compound  symmetry  theory  result
α-Na2PtO3  No. 15  r²SCAN shifted to the HSE06 gap  n(0) 2.17; high-frequency dielectric constant ε∞ 4.72; refractive index at 589 nm 2.27; Δn(λ → ∞) 0.205; optical anisotropy Δn (589 nm) 0.241; Abbe number Vd 16
Ba5 O14 V5  No. 5  HSE06 hybrid DFT  computed energy band gap 1.96 eV